PBEsol ΔSCF on r2SCAN+rVV10 geometries gives a surface Si atom (bonded to 3 Si, and to Al of the adsorbate; 0.1 Å above the adsorbate-free surface's top heavy atom) beside the adsorbed product of the step Si-H* + AlEt3 → Si-AlEt2* + C2H6 on H-covered Si(100)-p(2×1) with all dimers doubly occupied (one H per dimer Si) (adsorbed at an areal density of 0.85/nm²) (remark: its lab check passed, but had no case like this; the product may have lower forms) a core-level Si 2p3/2 binding energy (from the vacuum level of the adsorbate-free surface, calibrated to one measured line) of 103.81 eV and a core-level Si 2p3/2 binding-energy shift (relative to the substrate's own line) of -0.18 eV.